Simulation summary

r²SCAN predicts that Al4RhMn3 in P4/mmm has an E_f of -0.48 eV per atom.
r²SCAN predicts that ReCrSr2O6 double perovskite in I4/m has a mass density of 7.11 g/cm3, a cohesive energy per atom of 5.77 eV per atom and a density of states at the Fermi level of 0.26 per eV per atom.
r²SCAN gives LiSbB2O6 in P-31c an average volume per atom of 9.8 Å3/atom.
r2SCAN+D4 predicts that Si2H4O(OH)Cl in P1 has an average volume per atom of 13.8 Å3/atom.